Computed values

When a top Zr atom (originally bonded to already come out onto the surface, 6.4 Å from its site, and has 6 F) carrying 4 Cl (the surface has 4 F fewer) on F-terminated m-ZrO2(-111) (18.0 F nm⁻²) (rebuilt surface geometry, in-plane cell area 1.33 nm²) is calculated with r2SCAN+rVV10 (remark: a state may be metastable; the surface has many rebuilt forms, and lower ones may exist; the surface is metastable, as it has a lower form), the Bader net atomic charge (NAC) of Zr is 2.50 e, the total Bader charge of the ligands is -2.39 e, the displacement of the Zr atom away from the surface is 0.15 Å, the minimum Zr-surface bond length is 2.20 Å and the remaining back-bond count of the Zr atom to the surface is 2.
We ran r2SCAN+rVV10 on the added Zr atom (originally bonded to 6 F) carrying 1 NH3 on β-ZrF4(100) with one added ZrF4 unit (1.54 nm² cell) and found that its Bader net atomic charge (NAC) of Zr is 2.83 e, its total Bader charge of the ligands is 0.14 e, its displacement of the Zr atom away from the surface is -0.08 Å, its minimum Zr-surface bond length is 1.98 Å and its remaining back-bond count of the Zr atom to the surface is 4.
When a top Zr atom (originally bonded to 6 F) carrying 1 dmae (the surface has 1 F fewer; dmae = 2-dimethylaminoethoxide) on β-ZrF4(100) slab (1.54 nm² surface cell) is calculated with r2SCAN+rVV10, the Bader net atomic charge (NAC) of Zr is 2.78 e, the total Bader charge of the ligands is -0.38 e, the displacement of the Zr atom away from the surface is 0.07 Å, the minimum Zr-surface bond length is 2.07 Å and the remaining back-bond count of the Zr atom to the surface is 5.
We ran r²SCAN on a zirconium-for-germanium substitution (Zr_Ge) in tetragonal GeSi3 in P-4m2 (ordered alloy) (remark: may be far off, from a poor partition) and found that its Q_Bader(Zr), q = 0 is 1.39 e.